ωB97M-V//r2SCAN+rVV10 predicts that Si(OEt)4 adsorbed on fluorinated α-Al2O3(0001), with 15.3 bridging F per nm² (non-dissociative adsorption, θ = 0.73 nm⁻²) (remark: not checked against measurements) has an electronic adsorption energy ΔE_ads, exothermic negative of -0.74 eV.
CCSD(T)//ωB97X-D3(BJ) gives the reaction CuBr₂(g) + e⁻ → CuBr⁺(g) + Br(g) + 2e⁻ (remark: not checked against measurements) a thermochemical threshold at 0 K of 11.54 eV.
RPBE ΔSCF on r2SCAN+rVV10 geometries gives a Ru atom (bonded to 7 C) of intact adsorbed tricarbonyl(1,3-cyclohexadiene)ruthenium on bare Cu(111) (coverage 1.14 per nm²) (remark: not checked against measurements; at best metastable, as a reacted form is lower; less sure for a transition metal in a compound) a core-level Ru 3d5/2 binding-energy shift (relative to Ru bonded to 7 C in gaseous Ru(chd)(CO)3, after adding the adsorbate-free surface's work function) of -1.61 eV.
r2SCAN predicts that an O atom (bonded to 1 In and 2 Ga; 3.09 Å from the defect) at interstitial H (charge -1; as a hydroxyl; nearest metals Ga at 2.4 Å, Ga at 2.5 Å, Zn at 2.5 Å, Ga at 2.6 Å and In at 2.7 Å) in amorphous InGaZnO₄ cooled from the melt at 3 K/ps (remark: not checked against measurements; a learned potential made the glass; metals trap two of the electrons, and in HSE06 such forms are almost never as stable as charge +1; includes a lasting rearrangement of the glass; without the cell's charged background, about 0.2 eV higher per unit of positive charge; with the core hole its sign may differ) has an initial-state contribution to the O 1s binding energy shift from the average over O atoms in the defect-free film of -0.35 eV and an initial-state ΔBE(O 1s) vs. the same atom without the defect of -0.10 eV.